DFT results

bare Si(100), with buckled dimers (p(2×2)) versus dried amorphous SiO2, with strained, exposed Si and 1.4 free OH per nm², initial uptake of SiCl4 with no inhibitor, gas-phase precursor at a pressure of 10 Pa
functional: transition-state theory on r2SCAN+rVV10 (no better than guessing on published processes)
remark: this method missed its lab check on sticking probabilities; first steps on ideal surfaces, not a film's selectivity; one patch of a glass that a learned potential made; the limits are for a further step that takes 1 s or no time; the slab has a lower form; this approach missed its lab check on selectivity; uptake on bare Si may be too low
lower bound on log₁₀ of the uptake rate on bare Si relative to that on dried SiO2 (T = 500 °C): 1.7